{"compound": "hydrogen-passivated Si(100)-2×1 surface with one hydrogen atom on each dimer atom", "system": "etch step (*O)(*Si)(*SiH)SiF + HF(g) → (*Si)(*SiH)SiF2···*OH (HF adding across the Si-O back bond; O inserted in one of its back bonds), cell area 1.18 nm²", "method": "transition-state theory on HSE06-D3(BJ)//r²SCAN+rVV10 with a CCSD(T) cluster correction", "remark": "r2SCAN+rVV10 missed its lab check on barriers", "log10 of the rate of crossing the barrier in s⁻¹ (from the gas at 1 Torr, per free site, 25 °C)": -13.8, "log10 of the rate of crossing the barrier in s⁻¹ (from the gas at 1 Torr, per free site, 250 °C)": -6.7, "log10 of the rate of crossing the barrier in s⁻¹ (from the gas at 1 Torr, per free site, 600 °C)": -2.9, "log10 of the rate constant of crossing the barrier in s⁻¹ (from the adsorbed state, 25 °C)": -9.4, "log10 of the rate constant of crossing the barrier in s⁻¹ (from the adsorbed state, 250 °C)": -0.3, "log10 of the rate constant of crossing the barrier in s⁻¹ (from the adsorbed state, 600 °C)": 4.6}
{"compound": "low-cristobalite SiO2(101) carrying 4.9 single silanol (≡Si–OH) sites per nm²", "system": "etch step (*CH2)(*O)2SiF + H2O(g) → (*CH2)(*O)SiF(OH) + *OH (H2O breaking the Si-O back bond; CH2 in place of one of the site's O neighbours), cell area 1.63 nm²", "method": "transition-state theory on HSE06-D3(BJ)//r²SCAN+rVV10", "remark": "r2SCAN+rVV10 missed its lab check on barriers; a higher saddle may lie on the way", "log10 of the rate of crossing the barrier in s⁻¹ (from the gas at 1 Torr, per free site, 25 °C)": -18.1, "log10 of the rate of crossing the barrier in s⁻¹ (from the gas at 1 Torr, per free site, 250 °C)": -9.7, "log10 of the rate of crossing the barrier in s⁻¹ (from the gas at 1 Torr, per free site, 600 °C)": -5.1, "log10 of the rate constant of crossing the barrier in s⁻¹ (from the adsorbed state, 25 °C)": -17.2, "log10 of the rate constant of crossing the barrier in s⁻¹ (from the adsorbed state, 250 °C)": -4.9, "log10 of the rate constant of crossing the barrier in s⁻¹ (from the adsorbed state, 600 °C)": 1.5}